First-principles data

GaCr4S8 [F-43m] by hybrid DFT (HSE06) => calculated E_g 0.00 eV
BaHg2Sn2 [P4/nmm] by DFT (r2SCAN) => mean atomic volume 29.7 A^3/atom
triclinic LaBN₂ [P-1, triclinic], gap: HSE06, wavelength: 589, thickness: 500 by r2SCAN with independent particles and HSE06's gap, at long wavelengths => long-wavelength refractive index (IPA) 2.40, Δn(ω→0) in the IPA 0.148
Ho6RuO12 [R-3] by DFT (r2SCAN) (remark: 4f moments left out; the magnetic order is undecided) => maximum local moment m_max 1.11 μ_B, μ_0M_s 0.09 T, energy gain of the FM state over the most stable alternative spin configuration 1 meV per magnetic atom
monoclinic Bi₂ZnF₈ [C2/m, monoclinic] by a photodiode's simulation (drift-diffusion, with HSE06's gap and AMSET on r2SCAN's bands) => photodiode quantum efficiency (QE) at 193 nm 100 %
trigonal BiGaTeO₆ [P312, trigonal] by DFT (r2SCAN) => optical dielectric constant 4.66, minimum optical phonon frequency at q = 0 102 cm⁻¹, highest zone-centre phonon wavenumber with the longitudinal-optical (LO) correction 724 cm⁻¹, lowest polar phonon frequency 102 cm⁻¹, static birefringence 0.758
hexagonal KGe₂V₃O₉ [P6₃/mmc, hexagonal] by r2SCAN+U => frequency of the lowest-lying optical mode 55 cm⁻¹
orthorhombic Sc₄PtGa₃ [Pmm2, orthorhombic] by DFT (r2SCAN) => magnetic moment per atom 0.00 Bohr magnetons per atom
rhombohedral CaSb₂Te₄ [R-3m, rhombohedral] by phonons at Γ and the response to a field (r2SCAN+rVV10) => static relative permittivity supplied to AMSET 52.3, effective polar phonon frequency in energy units 18 meV
Ca2V2O7 [P-1] by r2SCAN+rVV10 => modulus of rigidity 43 GPa, Young's modulus 108 GPa
rhombohedral Gd₂SnI₂ [R-3m, rhombohedral], temperature: 300 by r2SCAN+rVV10 => four-phonon contribution to the total scattering rate of heat-carrying phonons at 300 K (BTE, r2SCAN) 12.0 %, MFP below which phonons contribute 50% of κ_lat at 300 K (r²SCAN, BTE) 32.1 nm
tetragonal Sr₂CoOsO₆ [I4/m, tetragonal] by DFT (r2SCAN) => magnetic moment per atom 0.00 Bohr magnetons per atom
rhombohedral AgIn₃ [R-3m, rhombohedral] by G0W0@r2SCAN => hot-electron lifetime at 2 eV (G0W0) 13.3 fs, single-shot GW inelastic MFP of excited electrons at 2 eV 17.6 nm, single-shot GW inelastic MFP of excited electrons at 5 eV 3.8 nm, τ_h at 2 eV (G₀W₀) 9.8 fs, hot-hole inelastic mean free path λ_h at 2 eV from one-shot GW 10.1 nm
monoclinic SbAs₃Te₆ [P2₁/m, monoclinic] by r2SCAN+D4 => ρ 5.84 g/cm3, E_hull (compound itself excluded from the hull) 29 meV atom⁻¹
tetragonal CaBeO₂ [I-42d, tetragonal] by hybrid DFT (HSE06) => calculated direct band gap 6.74 eV
rhombohedral In₄GeSe₈ [R3m, rhombohedral] by HSEsol => calculated direct band gap 0.21 eV, calculated E_g^SOC 0.06 eV, ρ 5.77 g/cm3, E_hull (compound itself excluded from the hull) 68 meV atom⁻¹
Ca5Ge2Bi [I4/mcm] by DFT (r2SCAN) => heat of formation -0.86 eV/atom
orthorhombic Y₃Ag [Pnma, orthorhombic] by r2SCAN+rVV10 => unscreened plasma frequency along a 1.25 eV, b-axis plasma frequency 1.25 eV, Drude plasma frequency for E ∥ c 1.27 eV, largest principal plasma frequency 1.27 eV
wurtz-kesterite Ag₂ZnSiS₄ by strained cells' stresses (r2SCAN) => longitudinal elastic stiffness given to AMSET 94 GPa
tetragonal potassium tetrafluorobromate (KBrF₄) [I4/mcm, tetragonal], (112)-oriented surface by r2SCAN+rVV10 => γ_surf 0.27 J/m²
ilmenite-type magnesium metagermanate (10-14) surface by DFT (r2SCAN) => γ_surf 1.39 J/m²
monoclinic Ba₂VCl₆ [P2₁/c, monoclinic] by DFT (r2SCAN) => modulus of rigidity 12 GPa, Young's modulus 31 GPa
tetragonal Rb₂GeBr₂F₄ [I4/mmm, tetragonal] by optB86b-vdW => ρ 4.06 g/cm3, E_hull (compound itself excluded from the hull) 48 meV atom⁻¹
rhombohedral ZnSbO₃ [R3, rhombohedral] by DFT (r2SCAN) => calculated E_g 1.55 eV
YTh3 [Pm-3m] by r2SCAN+rVV10, from the optical spectrum => intraband plasma frequency 4.97 eV
monoclinic Zn₃Te₂Se [Cc, monoclinic] by DFT (r2SCAN) => r2SCAN-BTE κ_l ∥ a at 300 K 10.70 W/mK, r2SCAN lattice thermal conductivity κ_L in the b direction at 300 K from the phonon Boltzmann equation 9.50 W/mK, c-axis κ_lat at 300 K from first-principles Boltzmann transport (r²SCAN) 10.52 W/mK, MFP below which phonons contribute 50% of κ_lat at 300 K (r²SCAN, BTE) 129.4 nm, mean κ_lat at 300 K with no phonon–isotope scattering (r2SCAN phonon BTE) 10.58 W/mK, four-phonon contribution to the total scattering rate of heat-carrying phonons at 300 K (BTE, r2SCAN) 14.5 %
orthorhombic ScPt₂In₂ (101) surface [Pmmn, orthorhombic] by r2SCAN+rVV10 => γ_surf 1.31 J/m²
tetragonal Y₅AlTe₄ (310) surface [I4/m, tetragonal] by DFT (r2SCAN) => γ_surf 0.53 J/m²
HfNb2Mo [Immm] by r2SCAN+rVV10 => modulus of rigidity 59 GPa, Young's modulus 159 GPa
orthorhombic platinum monogermanide, wavelength: 1064, thickness: 10 by r2SCAN, from the optical spectrum => intraband plasma frequency 4.56 eV
hexagonal CsZnP [P6₃/mmc, hexagonal] by DFT (r2SCAN) => modulus of rigidity 26 GPa, Young's modulus 65 GPa
PdAg5 [Cmmm] by DFT (r2SCAN) => calculated E_g 0.00 eV